First-principles data

Calculations on the gas-phase dissociative electron attachment e⁻ + HfCpBr → HfBr + Cp⁻ with CCSD(T)//ωB97X-D3(BJ) (remark: not checked against measurements; a ground state's spin is unsure) yield a 0 K thermochemical threshold energy of 2.83 eV.
Calculations on the dissociative attachment of a free electron to CF$_2$BrI (gas phase, products CF$_2$I⁻ and Br) with B2GP-PLYP-D3(BJ)//ωB97X-D3(BJ) (remark: not checked against measurements) yield a 0 K thermochemical threshold energy of 0.23 eV.